DFT results

Task: estimate the r2SCAN+U result for Rb2Ni(H2P2O7)2·2H2O (space group P-1).
Answer: vibrational free energy F_vib at T = 50 K 143 meV atom⁻¹, vibrational free energy F_vib at T = 100 K 141 meV atom⁻¹, vibrational free energy F_vib at T = 200 K 133 meV atom⁻¹, vibrational free energy F_vib at T = 298 K 119 meV atom⁻¹, vibrational free energy F_vib at T = 600 K 49 meV atom⁻¹ and vibrational free energy F_vib at T = 1000 K -88 meV atom⁻¹

Q: What does r2SCAN give for orthorhombic BiIn2O8Sb (space group Cmmm)?
A: The vibrational free energy F_vib at T = 50 K is 65 meV atom⁻¹, the vibrational free energy F_vib at T = 100 K is 64 meV atom⁻¹, the vibrational free energy F_vib at T = 200 K is 54 meV atom⁻¹, the vibrational free energy F_vib at T = 298 K is 37 meV atom⁻¹, the vibrational free energy F_vib at T = 600 K is -51 meV atom⁻¹ and the vibrational free energy F_vib at T = 1000 K is -224 meV atom⁻¹.

Q: What does r2SCAN give for orthorhombic EuSn (space group Cmcm)?
A: The vibrational free energy F_vib at T = 50 K is 15 meV atom⁻¹, the vibrational free energy F_vib at T = 100 K is 6 meV atom⁻¹, the vibrational free energy F_vib at T = 200 K is -26 meV atom⁻¹, the vibrational free energy F_vib at T = 298 K is -70 meV atom⁻¹, the vibrational free energy F_vib at T = 600 K is -250 meV atom⁻¹ and the vibrational free energy F_vib at T = 1000 K is -550 meV atom⁻¹.

Q: What does r2SCAN+rVV10 give for tetragonal GaAs (gallium(III) arsenide) (space group P42/mnm)?
A: The vibrational free energy F_vib at T = 50 K is 33 meV atom⁻¹, the vibrational free energy F_vib at T = 100 K is 29 meV atom⁻¹, the vibrational free energy F_vib at T = 200 K is 10 meV atom⁻¹, the vibrational free energy F_vib at T = 298 K is -20 meV atom⁻¹, the vibrational free energy F_vib at T = 600 K is -153 meV atom⁻¹ and the vibrational free energy F_vib at T = 1000 K is -388 meV atom⁻¹.

Q: What does r2SCAN give for rhombohedral Ba2O8Pt3 (space group R-3m)?
A: The vibrational free energy F_vib at T = 50 K is 64 meV atom⁻¹, the vibrational free energy F_vib at T = 100 K is 62 meV atom⁻¹, the vibrational free energy F_vib at T = 200 K is 51 meV atom⁻¹, the vibrational free energy F_vib at T = 298 K is 33 meV atom⁻¹, the vibrational free energy F_vib at T = 600 K is -59 meV atom⁻¹ and the vibrational free energy F_vib at T = 1000 K is -237 meV atom⁻¹.

Task: estimate the r2SCAN result for monoclinic cobalt diarsenide.
Answer: vibrational free energy F_vib at T = 50 K 41 meV atom⁻¹, vibrational free energy F_vib at T = 100 K 39 meV atom⁻¹, vibrational free energy F_vib at T = 200 K 26 meV atom⁻¹, vibrational free energy F_vib at T = 298 K 4 meV atom⁻¹, vibrational free energy F_vib at T = 600 K -107 meV atom⁻¹ and vibrational free energy F_vib at T = 1000 K -313 meV atom⁻¹

Q: What does r2SCAN+rVV10 give for tetragonal CuO2Rb5Te (space group P4/mmm)?
A: The vibrational free energy F_vib at T = 50 K is 24 meV atom⁻¹, the vibrational free energy F_vib at T = 100 K is 16 meV atom⁻¹, the vibrational free energy F_vib at T = 200 K is -13 meV atom⁻¹, the vibrational free energy F_vib at T = 298 K is -54 meV atom⁻¹, the vibrational free energy F_vib at T = 600 K is -221 meV atom⁻¹ and the vibrational free energy F_vib at T = 1000 K is -502 meV atom⁻¹.

Q: What does r2SCAN+rVV10 give for rhombohedral HPRa (space group R3m)?
A: The vibrational free energy F_vib at T = 50 K is 78 meV atom⁻¹, the vibrational free energy F_vib at T = 100 K is 73 meV atom⁻¹, the vibrational free energy F_vib at T = 200 K is 53 meV atom⁻¹, the vibrational free energy F_vib at T = 298 K is 23 meV atom⁻¹, the vibrational free energy F_vib at T = 600 K is -102 meV atom⁻¹ and the vibrational free energy F_vib at T = 1000 K is -322 meV atom⁻¹.

Q: What does r2SCAN+rVV10 give for monoclinic Se2O5 (diselenium pentoxide) (space group P21/c)?
A: The vibrational free energy F_vib at T = 50 K is 70 meV atom⁻¹, the vibrational free energy F_vib at T = 100 K is 67 meV atom⁻¹, the vibrational free energy F_vib at T = 200 K is 54 meV atom⁻¹, the vibrational free energy F_vib at T = 298 K is 34 meV atom⁻¹, the vibrational free energy F_vib at T = 600 K is -64 meV atom⁻¹ and the vibrational free energy F_vib at T = 1000 K is -247 meV atom⁻¹.

Q: What does r2SCAN give for SrRuN3 (space group P2/m)?
A: The vibrational free energy F_vib at T = 50 K is 72 meV atom⁻¹, the vibrational free energy F_vib at T = 100 K is 70 meV atom⁻¹, the vibrational free energy F_vib at T = 200 K is 58 meV atom⁻¹, the vibrational free energy F_vib at T = 298 K is 38 meV atom⁻¹, the vibrational free energy F_vib at T = 600 K is -57 meV atom⁻¹ and the vibrational free energy F_vib at T = 1000 K is -238 meV atom⁻¹.

Task: estimate the r2SCAN+rVV10 result for Sr6Bi3O2 (space group I4/mmm).
Answer: vibrational free energy F_vib at T = 50 K 23 meV atom⁻¹, vibrational free energy F_vib at T = 100 K 17 meV atom⁻¹, vibrational free energy F_vib at T = 200 K -9 meV atom⁻¹, vibrational free energy F_vib at T = 298 K -47 meV atom⁻¹, vibrational free energy F_vib at T = 600 K -206 meV atom⁻¹ and vibrational free energy F_vib at T = 1000 K -476 meV atom⁻¹

Q: What does r2SCAN give for Cs2Ni3S4 (space group Fmmm)?
A: The vibrational free energy F_vib at T = 50 K is 36 meV atom⁻¹, the vibrational free energy F_vib at T = 100 K is 32 meV atom⁻¹, the vibrational free energy F_vib at T = 200 K is 12 meV atom⁻¹, the vibrational free energy F_vib at T = 298 K is -17 meV atom⁻¹, the vibrational free energy F_vib at T = 600 K is -149 meV atom⁻¹ and the vibrational free energy F_vib at T = 1000 K is -382 meV atom⁻¹.

Task: estimate the r2SCAN+rVV10 result for orthorhombic CdCsTbTe3 (space group Cmcm).
Answer: vibrational free energy F_vib at T = 50 K 14 meV atom⁻¹, vibrational free energy F_vib at T = 100 K 5 meV atom⁻¹, vibrational free energy F_vib at T = 200 K -28 meV atom⁻¹, vibrational free energy F_vib at T = 298 K -74 meV atom⁻¹, vibrational free energy F_vib at T = 600 K -258 meV atom⁻¹ and vibrational free energy F_vib at T = 1000 K -563 meV atom⁻¹

Task: estimate the r2SCAN result for chalcopyrite zinc germanium diarsenide.
Answer: vibrational free energy F_vib at T = 50 K 32 meV atom⁻¹, vibrational free energy F_vib at T = 100 K 28 meV atom⁻¹, vibrational free energy F_vib at T = 200 K 10 meV atom⁻¹, vibrational free energy F_vib at T = 298 K -19 meV atom⁻¹, vibrational free energy F_vib at T = 600 K -152 meV atom⁻¹ and vibrational free energy F_vib at T = 1000 K -387 meV atom⁻¹

Task: estimate the r2SCAN result for orthorhombic B3Ti2 (space group Cmcm).
Answer: vibrational free energy F_vib at T = 50 K 94 meV atom⁻¹, vibrational free energy F_vib at T = 100 K 93 meV atom⁻¹, vibrational free energy F_vib at T = 200 K 90 meV atom⁻¹, vibrational free energy F_vib at T = 298 K 82 meV atom⁻¹, vibrational free energy F_vib at T = 600 K 26 meV atom⁻¹ and vibrational free energy F_vib at T = 1000 K -100 meV atom⁻¹

Q: What does r2SCAN give for tetragonal BeSe4Zn3 (space group I-42m)?
A: The vibrational free energy F_vib at T = 50 K is 35 meV atom⁻¹, the vibrational free energy F_vib at T = 100 K is 32 meV atom⁻¹, the vibrational free energy F_vib at T = 200 K is 13 meV atom⁻¹, the vibrational free energy F_vib at T = 298 K is -15 meV atom⁻¹, the vibrational free energy F_vib at T = 600 K is -145 meV atom⁻¹ and the vibrational free energy F_vib at T = 1000 K is -376 meV atom⁻¹.

Q: What does r2SCAN give for B1 potassium hydride?
A: The vibrational free energy F_vib at T = 50 K is 65 meV atom⁻¹, the vibrational free energy F_vib at T = 100 K is 62 meV atom⁻¹, the vibrational free energy F_vib at T = 200 K is 47 meV atom⁻¹, the vibrational free energy F_vib at T = 298 K is 25 meV atom⁻¹, the vibrational free energy F_vib at T = 600 K is -79 meV atom⁻¹ and the vibrational free energy F_vib at T = 1000 K is -271 meV atom⁻¹.

Q: What does r2SCAN give for orthorhombic AgLa2S5Y (space group Cmc21)?
A: The vibrational free energy F_vib at T = 50 K is 31 meV atom⁻¹, the vibrational free energy F_vib at T = 100 K is 27 meV atom⁻¹, the vibrational free energy F_vib at T = 200 K is 6 meV atom⁻¹, the vibrational free energy F_vib at T = 298 K is -25 meV atom⁻¹, the vibrational free energy F_vib at T = 600 K is -162 meV atom⁻¹ and the vibrational free energy F_vib at T = 1000 K is -403 meV atom⁻¹.

Q: What does r2SCAN+rVV10 give for triclinic Al2MgSeTe3 (space group P1)?
A: The vibrational free energy F_vib at T = 50 K is 32 meV atom⁻¹, the vibrational free energy F_vib at T = 100 K is 27 meV atom⁻¹, the vibrational free energy F_vib at T = 200 K is 5 meV atom⁻¹, the vibrational free energy F_vib at T = 298 K is -27 meV atom⁻¹, the vibrational free energy F_vib at T = 600 K is -168 meV atom⁻¹ and the vibrational free energy F_vib at T = 1000 K is -413 meV atom⁻¹.

Task: estimate the r2SCAN+U result for InTiF6 (space group P-1).
Answer: vibrational free energy F_vib at T = 50 K 50 meV atom⁻¹, vibrational free energy F_vib at T = 100 K 48 meV atom⁻¹, vibrational free energy F_vib at T = 200 K 35 meV atom⁻¹, vibrational free energy F_vib at T = 298 K 13 meV atom⁻¹, vibrational free energy F_vib at T = 600 K -94 meV atom⁻¹ and vibrational free energy F_vib at T = 1000 K -292 meV atom⁻¹

Q: What does r2SCAN+rVV10 give for BaC2O4·2H2O (space group P21/c)?
A: The vibrational free energy F_vib at T = 50 K is 164 meV atom⁻¹, the vibrational free energy F_vib at T = 100 K is 163 meV atom⁻¹, the vibrational free energy F_vib at T = 200 K is 155 meV atom⁻¹, the vibrational free energy F_vib at T = 298 K is 141 meV atom⁻¹, the vibrational free energy F_vib at T = 600 K is 73 meV atom⁻¹ and the vibrational free energy F_vib at T = 1000 K is -59 meV atom⁻¹.

Q: What does r2SCAN give for SrWN3 (space group P1)?
A: The vibrational free energy F_vib at T = 50 K is 70 meV atom⁻¹, the vibrational free energy F_vib at T = 100 K is 68 meV atom⁻¹, the vibrational free energy F_vib at T = 200 K is 58 meV atom⁻¹, the vibrational free energy F_vib at T = 298 K is 39 meV atom⁻¹, the vibrational free energy F_vib at T = 600 K is -52 meV atom⁻¹ and the vibrational free energy F_vib at T = 1000 K is -226 meV atom⁻¹.

Q: What does r2SCAN give for monoclinic BiBO3 (bismuth orthoborate) (space group P21/c)?
A: The vibrational free energy F_vib at T = 50 K is 87 meV atom⁻¹, the vibrational free energy F_vib at T = 100 K is 85 meV atom⁻¹, the vibrational free energy F_vib at T = 200 K is 74 meV atom⁻¹, the vibrational free energy F_vib at T = 298 K is 56 meV atom⁻¹, the vibrational free energy F_vib at T = 600 K is -32 meV atom⁻¹ and the vibrational free energy F_vib at T = 1000 K is -199 meV atom⁻¹.

Q: What does r2SCAN give for tetragonal AsCuHfSi (space group P4/nmm)?
A: The vibrational free energy F_vib at T = 50 K is 35 meV atom⁻¹, the vibrational free energy F_vib at T = 100 K is 31 meV atom⁻¹, the vibrational free energy F_vib at T = 200 K is 15 meV atom⁻¹, the vibrational free energy F_vib at T = 298 K is -12 meV atom⁻¹, the vibrational free energy F_vib at T = 600 K is -138 meV atom⁻¹ and the vibrational free energy F_vib at T = 1000 K is -364 meV atom⁻¹.